DFT results

InHfSc2 [P4/mmm, #123], point defect Zr_Sc, 1 in 16 by GAM (remark: doubtful: it includes the strain energy of another functional's geometry) → substitution energy 0.16 eV
AlCd2LiSe4 [I-4, #82], point defect Pb_Al, 1 in 5 by hybrid DFT (HSE06) → theoretical largest energy gap near the Fermi level 1.020 eV, theoretical electronic gap between occupied and empty levels 0.548 eV, net magnetic moment of the simulation cell (spin only) 1 μ_B, maximum local spin moment 0.139 μ_B
LaAcS4 [Cm, #8], (010)-oriented surface, 12.9 Å film by DFT (PBEsol) → theoretical electronic band gap 1.70 eV
δ-Ni2Al3, point defect Co_Ni, 1 in 18 by hybrid DFT (HSE06) → substitution energy 0.95 eV
Zn3PtBa [I4mm, #107] by DFT (PBEsol) → electronic DOS in a window of about ±0.4 eV centered on the Fermi energy 0.481 states/eV per atom
4H-CrBaO3 by DFT (r2SCAN) (remark: not the ground state) → electronic DOS in a window of about ±0.4 eV centered on the Fermi energy 0.425 states/eV per atom, spin polarisation near the Fermi level 100 %, maximum local spin moment 2.055 μ_B
Cd3PbS4 [Cm, #8] by hybrid DFT (HSE06) → separation of the closest pair of atoms 2.505 Å
Au4Pd4PtBa3 [P2, #3] by r²SCAN+rVV10 → volume 21.2 Å3/atom
Sb2Se2Te [C2/m, #12] by r²SCAN+D3(BJ) → K0 34 GPa
LaYAl2 [P4/mmm] by PET-MAD-S 1.6 (machine-learned potential) → K0 52 GPa
MgHgI2 [R-3m] by DFT (r2SCAN) → theoretical electronic band gap 3.19 eV
CdMgTe2 [Pmc21, #26], point defect Bi_Mg, 1 in 8 by WC → net magnetic moment of the simulation cell (spin only) 1 μ_B, maximum local spin moment 0.580 μ_B
PdCs2Te2 [Immm, #71], (010)-oriented surface, 16.4 Å film by HSEsol+SOC → ionization potential (IP) 4.08 eV
Sn2ZnCd3O8 [Imm2, #44], neutral point defect Cd_Sn, 28-atom cell, from the pure elements by MACE-MPA-0 (machine-learned potential) → E_f 3.88 eV
GeSiO4 [Cmmm, #65], point defect P_O (next to 2 Ge and 1 Si), 1 in 32 by hybrid DFT (HSE06) → theoretical largest energy gap near the Fermi level 2.623 eV, theoretical electronic gap between occupied and empty levels 2.623 eV, net magnetic moment of the simulation cell (spin only) 1 μ_B, maximum local spin moment 0.436 μ_B
MoWTa14 [P4/mmm, #123], neutral point defect H_i, 32-atom cell by hybrid DFT (HSE06) → electronic DOS in a window of about ±0.4 eV centered on the Fermi energy 0.930 states/eV per atom
TiNb2Ba3O9 [P-3m1, #164], neutral point defect F_i, 30-atom cell by vdW-DF3-opt2 → electronic DOS in a window of about ±0.4 eV centered on the Fermi energy 0.216 states/eV per atom
Sr3SSe2 [P-3m1], (11-20) surface, 10.8 Å film by DFT (LDA) (remark: doubtful: it includes the strain energy of another functional's geometry) → γ_surf 0.98 J/m2
Sc4As3Te [Cmmm, #65], point defect Zr_Sc (next to 5 As and 1 Te), 1 in 16 by SCAN+rVV10 → electronic DOS in a window of about ±0.4 eV centered on the Fermi energy 0.319 states/eV per atom
Cd4S3Te [Cm, #8], (010)-oriented surface, 4.2 Å film by BLYP → conduction band minimum below the vacuum level 3.12 eV
Sc2Ge [P4/nmm, #129], (001)-oriented surface, 7.4 Å film by hybrid DFT (HSE06) → theoretical electronic band gap 0.00 eV
Hf6TeS [I222, #23] by DFT (r2SCAN) → electronic DOS in a window of about ±0.4 eV centered on the Fermi energy 0.666 states/eV per atom, enthalpy of mixing ΔH_mix from the I-4 end members Hf3Te and Hf3S 25.44 meV atom⁻¹
trimagnesium dinitride [P63/mmc, #194], (10-10)-oriented surface, 6.0 Å film by HSE12 → ionization potential (IP) 4.11 eV
GaAl2WHf2 [C2/m, #12] by MACE-MPA-0 (machine-learned potential) → isotropic shear modulus μ (Hill approximation) 81.26 GPa, Young's modulus E in the Hill approximation 207.7 GPa, maximum zone-centre phonon frequency ω_max of the modelled cell 306.9 cm^-1, enthalpy of mixing ΔH_mix from the R-3m end members Hf2WAl3 and Hf2WGa3 -14.26 meV atom⁻¹, Poisson's ratio from the Hill-averaged bulk and shear moduli 0.278, speed of sound (longitudinal, polycrystalline) 4.960 km/s